gaseous TaClBr4, name: tetrabromochlorotantalum
functional: G0W0@ωB97X-D3(BJ)//ωB97X-D3(BJ)
remark: not checked against measurements
vertical ionization energy from occupied level 13 (counted from the HOMO, degenerate levels as one): 25.1 eV

a-Ga-Zn-O (cation ratio Ga:Zn = 1:1), O atom (bonded to 3 Ga; to 2 Ga without the defect; 3.59 Å from the defect) at an O vacancy holding one H (charge +1; as H on metal; the missing O was bonded to 2 Ga and 1 Zn; nearest metals Zn at 1.9 Å, Ga at 2.0 Å, Ga at 3.1 Å, Zn at 3.3 Å and Zn at 3.5 Å)
functional: HSE06 on r2SCAN geometries
remark: such values missed their lab check; a learned potential made the glass; the sign means little, as η is near 1
¹⁷O QCC (C_Q): -5.53 MHz

unmodified gold (111), ordered monolayer of the thiol C6H5F9S (R-SH → RS* + ½ H2, R = 1H,1H,2H,2H-perfluorohexyl)
functional: BEEF-vdW on rev-vdW-DF2 geometries
remark: this kind of calculation missed its lab check; without the metal adatoms that real thiolates bind; without the herringbone reconstruction
most stable coverage by energy per molecule (among 2.29, 2.75 and 3.43): 3.43 molecules/nm²

bare amorphous InGaZnO4, one impact of a neutral 35 eV Ar atom, incident along the normal, aimed at a point 0.1 Å from the middle of the widest gap between the top atoms, on a line that passes 1.13 Å from O 1.8 Å below the top and 1.83 Å from Zn 2.4 Å below the top, slab at 0 K
functional: r2SCAN+rVV10 on r2SCAN geometries
remark: not checked against measurements; one trajectory, not a mean; a learned potential made the glass
residual energy change ΔE (relaxed slab and departed species at rest minus unperturbed slab and free projectile): 3.21 eV

h-BN-like AlN with 8.33% Y substitution on the cation sublattice, layers constrained to be planar, clamped to the wurtzite phase's (0001) plane at -2% biaxial strain, one quasi-random Al44Y4N48 cell
functional: HSE06 on r2SCAN+rVV10 geometries
remark: not checked against measurements
total energy relative to the wurtzite-structure film: 558.3 meV per formula unit

Ru(0001) (clean), band of the antisymmetric C-H stretch of CH3 bonded to three Ru (2 modes per cell) at the reacting site before the step Me* → CH2* + H* (earlier: Me is adsorbed alone), 1.0 nm² cell
functional: DFT-PBEsol
remark: not checked against measurements
IR band intensity per simulation cell (electric field along the surface normal): 0.0 km/mol

amorphous In-Ga oxide (In:Ga = 2:1), In atom (neighbours O at 2.04, 2.15, 2.25, 2.25 and 2.44 Å; H at 1.77 Å; nearest metal Ga at 3.29 Å; 1.77 Å from the defect) at interstitial H (charge -1; as H on metal; nearest metals In at 1.8 Å, Ga at 2.5 Å, Ga at 2.8 Å, Ga at 2.9 Å and Ga at 3.0 Å)
functional: HSE06 on r2SCAN geometries
remark: such values missed their lab check, which had only other elements; a learned potential made the glass; usually not the lowest form at this charge; includes a lasting rearrangement of the glass
¹¹⁵In quadrupole coupling C_Q (eQV_zz/h): -467 MHz
η_Q: 0.60

gas-phase dissociative electron attachment e⁻ + Sb(NEtMe)2(OH) → Sb(NEtMe)2⁻ + OH
functional: PBE0-D3(BJ)//ωB97X-D3(BJ)
remark: not checked against measurements
thermodynamic threshold energy at 0 K: 2.48 eV

β-Si3N4 in P63/m, complex formed by a N-site vacancy and substitutional Hf on the Si site (VN–HfSi), charge 0, spin 1/2, on the N site with 3 Si at a mean 1.73 Å, about Cs symmetry, nucleus: Si with 3 N at 1.72 to 1.79 Å, 2.66 Å from the atom with the most spin
functional: DD-PBE0 on HSE06 geometries
local spin population from Voronoi analysis: 0.199 electrons

a-In-Zn-O (cation ratio In:Zn = 1:3), Zn atom (bonded to 4 O at 1.94 to 1.99 Å), defect-free, quenched sample 6
functional: DFT-r2SCAN
remark: such values missed their lab check; a learned potential made the glass
C_Q (e²qQ/h) of ⁶⁷Zn: -12.0 MHz
η_Q: 0.28

V_O at the 180° (010) DW in polar o-phase HfO2 (Pca2_1), with the tetragonal pattern kept and the polar layers in register, charge +1, defect at (0.25, 0.25, 0.25) of the non-polar parent's cell, 4-fold O site, one defect per 53 Å² of wall, wall moving with oxygen staying in its cation tetrahedron
functional: r2SCAN+rVV10
remark: not checked against measurements; uncorrected for its images' field, which can attract the wall
E_a for the wall step through the defect, easier direction: 0.052 eV
migration barrier for the domain-wall step through the defect, harder direction: 0.430 eV
E_a for domain-wall motion past the defect (overall, easy direction): 0.741 eV
ΔE_barrier for the DW to pass the defect, overall, harder direction: 0.741 eV

Hf0.75Zr0.25O2 (polar orthorhombic Pca2₁) doped with Al on 6.25% of the cation sublattice and charge-balanced by vacancies on 1.56% of O sites, stress-free, one quasi-random Hf23Zr7Al2O63 cell
functional: r2SCAN+rVV10
effective coordination number around Al: 5.0
average length of bonds to Al: 1.900 Å
effective coordination number around Hf: 6.6
average length of bonds to Hf: 2.124 Å
effective coordination number around Zr: 6.6
average length of bonds to Zr: 2.133 Å

gas-phase dissociative ionization e⁻ + Te(NEtMe)2 → Te(NEtMe)⁺ + NEtMe + 2 e⁻
functional: r2SCAN-D4//ωB97X-D3(BJ)
remark: not checked against measurements; a ground state's spin is unsure
thermodynamic threshold energy at 0 K: 8.76 eV

V_N near the SiO2/Al0.25Ga0.75N interface on the polar faces of Al0.25Ga0.75N, 0.7 Å into the Al0.25Ga0.75N from interface 2, the N face, (000-1), of Al0.25Ga0.75N against SiO2, total charge +1, reaction: among the atoms of the N vacancy + H2, a step that breaks Al-H, Ga-H, Ga-H and Si-H and forms Al-H, Ga-H, Ga-H and Si-H
functional: HISS
remark: one path at one site in one model; not checked against measurements
reaction energy ΔE_r (E_FS − E_IS): 0.00 eV

gaseous FeO2, name: iron dioxide
functional: r2SCAN-D4//ωB97X-D3(BJ)
remark: a ground state's spin is unsure
adiabatic electron affinity E_ea: 2.14 eV

gas-phase reaction Cu[MeC(NMe)2] + H → Cu(CH3NC(CH3)NCH2) + H2, Me-amd: N,N'-dimethylacetamidinate
functional: r2SCAN-D4//ωB97X-D3(BJ)
remark: the same calculation in ωB97M-V missed its lab check on activation energies
enthalpy barrier at 298 K with respect to the free reactants on the doublet potential energy surface: -133.5 kJ/mol

structurally amorphous Ir36Ta54N10, melt-quenched, atoms at rest
functional: PBEsol + Kubo-Greenwood
remark: the same calculation in r2SCAN missed its lab check on glasses; not fully relaxed; a learned potential made the glass
residual resistivity ρ_0: 179 micro-ohm cm

reaction of BBr3 with SiHCl3 to form BBr2SiCl3 and HBr in the gas phase
functional: ωB97X-D3(BJ)
entropy change from separated reactants to the transition state on the singlet potential energy surface at 298 K and 1 bar: -165.4 J/(mol K)
ZPE contribution to ΔH‡ relative to the separated reactants on the singlet surface: -5.6 kJ/mol

zinc-blende SiGe in F-43m, vanadium interstitial defect, an ordered alloy, in the lowest form on its migration path
functional: DFT-PBEsol
remark: not checked against measurements
Ω_rel at q = 0: 1.8 Å^3

zinc-blende ZnSe, complex formed by a Zn-site vacancy and substitutional Cl on the Se site (VZn–ClSe), charge -1, atom: Cl with 3 Zn at 2.47 to 2.48 Å, part of the defect
functional: HSE06 ΔSCF on r2SCAN geometries
remark: such values missed their lab check, which had only other elements
ΔE_B(Cl 2p) relative to Cl_Se (q = +1): -0.82 eV

OH-terminated amorphous SiO2 (4.1 OH nm⁻²), etch step (*O)3SiF + HF(g) + MeOH(g) → (*O)2SiF2 + *OH + CH3OH(g) (HF breaking the Si-O back bond, with MeOH as the proton's relay), at the Si that starts bonded to F at 1.58, O at 1.60, O at 1.61 and O at 1.63 Å, whose 1.63 Å bond breaks, 1.45 nm² cell
functional: r2SCAN+rVV10
remark: not checked against measurements; one patch of a glass that a learned potential made; one site of one small amorphous model; the reference surface relaxed to a lower form; the surface is metastable, as it has a lower form
E_coads (both molecules before reaction, negative when bound): -1.40 eV
reaction energy ΔE_r (free reactants → free products): -1.38 eV
reaction energy ΔE_r (free reactants to adsorbed products, desorption excluded): -2.11 eV
E_des of the gaseous product: 0.72 eV

H-covered Si(001)-2×1, strained by +1.5% in its plane, neutral Bi atom on Si's site, 2.44 nm² cell
functional: RPBE//r2SCAN+rVV10
remark: r2SCAN+rVV10 missed its lab check
E_seg(9→1), top layer, negative = favourable: 0.08 eV
E_seg, 9th → 2nd layer (negative if favorable): -0.37 eV
energy of the atom in the third layer between the dimer rows relative to the ninth layer: -0.28 eV
third-layer segregation energy under a dimer row, referenced to the ninth layer, negative if favourable: 0.11 eV
energy change on moving the atom from the ninth to the fourth layer, between dimer rows: -0.21 eV
energy change on moving the atom from the ninth to the fourth layer, beneath a dimer row: 0.21 eV

bare a-Al2O3 surface, surface Al atom (bonded to 3 O, and to Cl of the adsorbate; 0.1 Å below the adsorbate-free surface's top heavy atom) beside intact adsorbed TiCl4, coverage 0.90 per nm²
functional: PBEsol ΔSCF on r2SCAN+rVV10 geometries
remark: its lab check passed, but had no case like this; one small patch, and a learned potential made the glass; its calibration, in a metal, may not carry over; at best metastable, as a reacted form is lower
binding energy E_b of the aluminum 2p3/2 level with respect to the vacuum level of the surface without adsorbates (calibrated to one measured line): 79.83 eV

cleavage of the Si–Ge bond by aqueous F⁻ in the Si(GeH3)(OH)2-GeH3 cluster model of SiGe, 2 further explicit waters, etchant at 1 mol/L, associative path
functional: r2SCAN-D4/SMD//B3LYP-D4
remark: this method missed its lab check; ωB97M-V's barriers for Ge and SiGe are far above those from measured etch rates
maximum Gibbs energy rise from the reactants or any minimum to a later transition state at 25 °C: 24.5 kJ/mol
log10 of the per-bond transition state theory rate in s⁻¹ at 25 °C in 1 M etchant: 8.5

wurtzite AlN in P63mc, Ni on Al's site, charge 0, spin 3/2, about C3v symmetry, nucleus: Ni with 4 N at 1.93 to 1.95 Å, part of the defect and with the most spin
functional: r2SCAN on HSE06 geometries
remark: transition-metal guests' couplings missed their lab check; the orbital term is left out, and may be large
⁶¹Ni anisotropic hyperfine interaction constant b (A_∥ = a + 2b): 2.21 MHz

A-type La2O3, substitutional Fe on the La site (FeLa), charge +2, spin 7/2, about Cs symmetry, nucleus: La with 7 O at 2.33 to 2.71 Å, 5.87 Å from the atom with the most spin, mean of 2 alike
functional: r2SCAN on HSE06 geometries
remark: hardly checked against measurements for such a metal; the isotropic part lacks core polarization
¹³⁹La isotropic hyperfine coupling constant: 2.17 MHz
b(¹³⁹La) (A∥ = a_iso + 2b): 3.87 MHz

Ga vacancy near the SiO2/GaN interface, polar faces, 6.0 Å into the GaN from interface 1, the Ga face, (0001), of GaN against SiO2, at a site bonded to 4 N
functional: HISS
remark: one site in one model; the defect moves or rebonds away from this site; not converged with the cell's size; an unsure charge correction; the same calculation in HSE06 missed its lab check
U_eff (q = +3): 1.02 eV
U_eff (q = +2): -0.22 eV

N1 Ti1 in Fm-3m, brittle cleavage along a (100) sheet of B solutes occupying N lattice sites, 2.79 B per nm² or 1 per 4 primitive cells of the plane, neutral cell, cut between atomic planes 2.12 Å apart, with Ti and N outermost on both sides, with B in the crystal before cleaving
functional: DFT-r2SCAN
Bader charge on B: -1.74 e
nearest B–Ti separation: 2.119 Å
out-of-plane expansion at the sheet: 0.07 Å

hafnon (HfSiO4), complex formed by substitutional Y on the Hf site and substitutional P on the Si site (YHf–PSi), charge -2, atom: O with 1 P at 1.57 Å, 1 Y at 2.25 Å and 1 Hf at 2.26 Å, 1.5 Å from the defect
functional: PBEsol ΔSCF on r2SCAN geometries
remark: such values missed their lab check
O 1s core-level binding energy shift from the defect-free crystal: -0.54 eV

Fe in Im-3m, in shear on (123) along [11-1], other stresses relaxed
functional: DFT-r2SCAN
remark: not checked against measurements; functionals differ widely for this metal
engineering shear strain at peak shear stress: 17.5 %

Mo in Im-3m, pair of substitutional tungsten (replacing molybdenum) and interstitial hydrogen atoms, 108-site supercell, 2.88 Å apart, sharing 2 host neighbours, H beside 4 Mo
functional: DFT-r2SCAN
relaxation volume difference ΔΩ_rel (pair minus sum of isolated defects): 0.0 Å^3
greatest distance moved by a host atom: 0.08 Å
Bader charge on W: -0.16 e
nearest W–Mo separation: 2.72 Å
displacement of W from the ideal lattice site: 0.02 Å
Bader charge on H: -0.52 e

zinc-blende BAs, W interstitial defect (W_i), neutral, 1e20 defects/cm³
functional: PBEsol (partly with r2SCAN force constants) + T-matrix and Boltzmann transport
remark: the same calculation in r2SCAN missed its lab check; from a small supercell, whose images affect the defect strongly; the force constants are rough
lattice thermal conductivity (LTC) at T = 200 K: 98.7 W/(m·K)
lattice thermal conductivity (LTC) at T = 400 K: 62.9 W/(m·K)
lattice thermal conductivity (LTC) at T = 600 K: 50.4 W/(m·K)